Simulation summary

r2SCAN+rVV10 gives double perovskite Sr2CaMoO6 a crystallographic density D_x of 4.95 g/cc, a ΔE vs. competing phases of -27 meV atom⁻¹ and an E_coh per atom of 5.90 eV atom⁻¹.

RPBE gives the CeAl4 (121) surface [Imma, #74] a ΔE_N (RPBE) of -0.96 eV.

r²SCAN predicts that BaLa2O4 [Fd-3m, #227] has a formation energy of -3.4 eV atom⁻¹.

RPA, on RPBE's structures gives the (110) surface of LiPd2Al [Fm-3m] (sites: 2) an E_ads^RPA(CO) of -0.73 eV.

r²SCAN gives NaLiAl2TiSi3O12 [P2_1, #4] a bulk modulus B_0 of 63 GPa.

r²SCAN gives the fergusonite LaNbO4 (010) surface a χ (semilocal DFT) of 2.83 eV and a VBM depth below vacuum (semi-local functional) of 7.15 eV.

r²SCAN predicts that CrNb4V2SiO20 [P-4, #81] has a crystallographic density D_x of 4.02 g/cc, a ΔE vs. competing phases of 7 meV atom⁻¹ and an E_coh per atom of 6.21 eV atom⁻¹.

HSE06 predicts that KBiO2 [C2/c, #15] has a computed smallest valence-to-conduction band separation at the same k-point of 2.87 eV, a computed E_g^SOC of 2.83 eV, a crystallographic density D_x of 5.90 g/cc and a ΔE vs. competing phases of -37 meV atom⁻¹.

r²SCAN predicts that K2Li4SrGe24P24 [P4/m, #83] has a magnetic moment of 0.0 μ_B/atom.

r²SCAN gives ThTaN3 [R3c, #161] a crystallographic density D_x of 11.39 g/cc and an E_coh per atom of 7.35 eV atom⁻¹.

r²SCAN gives the ZrOs2Si2 (010) surface [Pbca, #61] (remark: on (010), nearest to Os) a r2SCAN H2(g) dissociative chemisorption barrier of 0.19 eV and an E_TS for H2 dissociation in r2SCAN of 0.19 eV.

r²SCAN gives the (001) surface of Sm2Mg2NiCuBi4 [Pmm2] (remark: on the MgBi side of (001), next to Bi) a H2 dissociated-state energy with the fragments next to each other (r2SCAN meta-GGA) of 1.31 eV.

PBEsol gives the ScHfOs2 (211) surface [Fm-3m, #225] a WF of 3.9 eV.

r²SCAN gives a H interstitial defect in Ga2GeAs2 [R3m, #160] an E_b of one added H atom of -1.53 eV, a volume change on inserting one H atom of 19.8 Å^3 and a difference in total cell magnetic moment (with minus without one interstitial H atom) of 0.00 μB.

the study of adsorption in HSE06 (starting from r2SCAN's structures) predicts that the (010) surface of CuCdGeO4 [P21/c] (slab: large) has an OH adsorption energy (HSE06) of 1.37 eV.

r²SCAN gives the Mg2Ta2Mo3N8 (010) surface [Cmcm, #63] (remark: may be polar) a γ_surf of 2.6 J m-2.